First-principles data

Within GFN1-xTB (tight binding), HfZrTi2S8 (P2) is found to have a calculated band gap of 0.18 eV.